Calculated properties

LC-ωPBE-D3(BJ)/SMD//B3LYP-D4 run on aqueous-phase oxidation by H2O2 of the Si-H bond in silicon modeled as a SiH(SiH3)2-H cluster, with 3 extra water molecules treated explicitly, 1 mol L⁻¹ etchant, oxidation via a multistep mechanism (remark: this method missed its lab check; in ωB97M-V/SMD it lies below a neighboring minimum, so is no barrier from that side) finished: Gibbs activation energy ΔG‡ of TS1 measured from the separate reactants (2 H transfers with formation of the Si-O bond, 25 °C) = 111.3 kJ mol⁻¹
ωB97M-V/C-PCM//B3LYP-D4 run on H3PO4-induced splitting of SiF3-OSi(OSiH3)3 (SiO2 model cluster) at its Si–O bond under aqueous conditions, 3 additional explicit water molecules, 1 M etchant, associative mechanism (remark: this method missed its lab check; in ωB97M-V/SMD it lies below a neighboring minimum, so is no barrier from that side) finished: Gibbs free energy change at 25 °C from the separated reactants to transition state 1 (Si-O bond-forming step) = 17.8 kJ mol⁻¹, G(TS2) − G(separated reactants) for H transfer at 25 °C = 44.8 kJ mol⁻¹
ωB97M-V/C-PCM//B3LYP-D4 run on the aqueous oxidation of the Ge-H bond of GeH(GeH3)F-H (a cluster model of germanium) by H2O2, 3 further explicit waters, etchant at 1 mol/L, multistep oxidation (remark: this method missed its lab check; in ωB97M-V/SMD it lies below a neighboring minimum, so is no barrier from that side) finished: Gibbs activation energy ΔG‡ of TS1 measured from the separate reactants (2 H transfers with formation of the Ge-O bond, 25 °C) = 73.2 kJ mol⁻¹
ωB97M-V/SMD//B3LYP-D4 run on cleavage of the Si-O bond in the hydrogen silsesquioxane model cluster SiH3-OSiH3 by aqueous HF, 3 additional explicit water molecules, 1 M etchant, associative mechanism (remark: this method missed its lab check; in ωB97M-V/SMD it lies below a neighboring minimum, so is no barrier from that side) finished: Gibbs activation energy ΔG‡ of TS1 measured from the separate reactants (2 H transfers with formation of the Si-F bond, 25 °C) = 50.1 kJ mol⁻¹, Gibbs free energy change from the isolated reactants to the second transition state (involving 2 H transfers) at 25 °C = 47.9 kJ mol⁻¹
LC-ωPBE-D3(BJ)/SMD//B3LYP-D4 run on the aqueous cleavage of the Si-Cl bond of SiH(SiH3)2-Cl (a cluster model of silicon after a halogen's etch) by F⁻, 3 further explicit waters, etchant at 1 mol/L, associative path (remark: this method missed its lab check; no saddle was found, so a constrained structure stands in for it; in ωB97M-V/SMD it lies below a neighboring minimum, so is no barrier from that side) finished: Gibbs free energy change at 25 °C from the separated reactants to transition state 1 (Si-F bond-forming step) = 31.5 kJ mol⁻¹
ωB97M-V/SMD//B3LYP-D4 run on the aqueous cleavage of the Si-H bond of Si(OSiH3)(SiH3)2-H (a cluster model of silicon's native oxide) by HF2⁻, 3 further explicit waters, etchant at 1 mol/L, associative path (remark: this method missed its lab check; no saddle was found, so a constrained structure stands in for it) finished: Gibbs free energy change at 25 °C from the separated reactants to transition state 1 (Si-F bond-forming step) = 84.0 kJ mol⁻¹
ωB97M-V/SMD//B3LYP-D4 run on HF-induced splitting of SiH(SiH3)2-GeH3 (SiGe model cluster) at its Si–Ge bond under aqueous conditions, 3 additional explicit water molecules, 1 M etchant, associative mechanism (remark: this method missed its lab check; in ωB97M-V/SMD it lies below a neighboring minimum, so is no barrier from that side) finished: Gibbs activation energy ΔG‡ of TS1 measured from the separate reactants (2 H transfers with formation of the Si-F bond, 25 °C) = 76.4 kJ mol⁻¹, Gibbs energy ΔG of transition state 3 (hydrogen transfer step) with respect to infinitely separated reactants at 25 °C = 99.5 kJ mol⁻¹
LC-ωPBE-D3(BJ)/SMD//B3LYP-D4 run on aqueous cleavage of the Si-O bond of Si(C2H5)(OH)2-OSiH3 (a cluster model of a low-k film or a silane's monolayer) by water, in neat water with 3 additional explicit waters, associative route (remark: this method missed its lab check; in ωB97M-V/SMD it lies below a neighboring minimum, so is no barrier from that side) finished: Gibbs activation energy ΔG‡ of TS1 measured from the separate reactants (2 H transfers with formation of the Si-O bond, 25 °C) = 105.0 kJ mol⁻¹, ΔG(TS2, Si–O cleavage + H transfer) vs. separated reactants at 25 °C = 107.0 kJ mol⁻¹
ωB97M-V/C-PCM//B3LYP-D4 run on Si-O bond breaking by H2O, with assistance from H3PO4, in the water-solvated SiF3-OSi(OH)2F cluster model of SiO2, 3 additional explicit water molecules, 1 M etchant, associative mechanism (remark: this method missed its lab check; no saddle was found, so a constrained structure stands in for it) finished: Gibbs free energy change at 25 °C from the separated reactants to transition state 1 (Si-O bond-forming step) = 51.6 kJ mol⁻¹
r2SCAN-D4/SMD//B3LYP-D4 run on aqueous cleavage of the Si-O bond of SiF2-O in the ring SiF2O(SiH2O)4 (a cluster model of SiO2) by F⁻, 3 additional explicit water molecules, 1 M etchant, associative mechanism (remark: this method missed its lab check; in ωB97M-V/SMD it lies below a neighboring minimum, so is no barrier from that side) finished: Gibbs free energy change at 25 °C from the separated reactants to transition state 1 (Si-F bond-forming step) = 19.0 kJ mol⁻¹, Gibbs free energy of the fourth transition state (Si-O bond cleavage) relative to the separated reactants at 25 °C = 13.4 kJ mol⁻¹
ωB97M-V/SMD//B3LYP-D4 run on oxidative attack by H2O2 on the Si–H bond of SiH2F-H in water, with 3 extra water molecules treated explicitly, 1 mol L⁻¹ etchant, oxidation via a multistep mechanism (remark: this method missed its lab check; no saddle was found, so a constrained structure stands in for it; in ωB97M-V/SMD it lies below a neighboring minimum, so is no barrier from that side) finished: Gibbs free energy change at 25 °C from the separated reactants to transition state 1 (Si-O bond-forming step) = 22.1 kJ mol⁻¹
ωB97M-V/C-PCM//B3LYP-D4 run on HF-induced Si–H bond breaking in the SiGe model cluster SiH2(GeH3)–H in water, 3 additional explicit water molecules, 1 M etchant, associative mechanism (remark: this method missed its lab check; in ωB97M-V/SMD it lies below a neighboring minimum, so is no barrier from that side) finished: Gibbs activation energy ΔG‡ of TS1 measured from the separate reactants (2 H transfers with formation of the Si-F bond, 25 °C) = 81.1 kJ mol⁻¹
LC-ωPBE-D3(BJ)/SMD//B3LYP-D4 run on the aqueous cleavage of the Si-O bond of Si(CH3)3-OSiH3 (a cluster model of a low-k organosilicate) by HF, 3 further explicit waters, etchant at 1 mol/L, associative path (remark: this method missed its lab check; in ωB97M-V/SMD it lies below a neighboring minimum, so is no barrier from that side) finished: Gibbs activation energy ΔG‡ of TS1 measured from the separate reactants (2 H transfers with formation of the Si-F bond, 25 °C) = 109.8 kJ mol⁻¹, ΔG(separated reactants → TS2) for Si–O bond cleavage with 2 transfers of H at 25 °C = 107.3 kJ mol⁻¹
PBE0-D3(BJ)/SMD//B3LYP-D4 run on reaction in which H2O2 in water oxidizes the germanium–silicon bond of the SiGe model cluster GeH(GeH3)(SiH3)-SiH3, with 3 extra water molecules treated explicitly, 1 mol L⁻¹ etchant, oxidation via a multistep mechanism (remark: this method missed its lab check; no saddle was found, so a constrained structure stands in for it) finished: Gibbs energy of the first transition state relative to the separated reactants (Si-O forms, Ge-Si breaks and 2 H transfers, 25 °C) = 115.1 kJ/mol
LC-ωPBE-D3(BJ)/SMD//B3LYP-D4 run on oxidative reaction between the HO2⁻ ion and the Ge–H bond of Ge(SiH3)2F–H (model cluster for SiGe) in aqueous medium, with 3 extra water molecules treated explicitly, 1 mol L⁻¹ etchant, oxidation via a multistep mechanism (remark: this method missed its lab check; no saddle was found, so a constrained structure stands in for it) finished: Gibbs free energy change at 25 °C from the separated reactants to transition state 1 (Ge-O bond-forming step) = 14.0 kJ mol⁻¹
ωB97M-V/C-PCM//B3LYP-D4 run on aqueous cleavage of the Si-Si bond of SiH-Si under the dimer of a nine-atom cage cut from Si(100) and capped with H (a cluster model of silicon) by HF, 3 extra explicit H2O, [etchant] = 1 M, direct route, no adduct (remark: this method missed its lab check; no saddle was found, so a constrained structure stands in for it) finished: Gibbs energy of the first transition state relative to the separated reactants (Si-F forms, Si-Si breaks and 2 H transfers, 25 °C) = 130.3 kJ/mol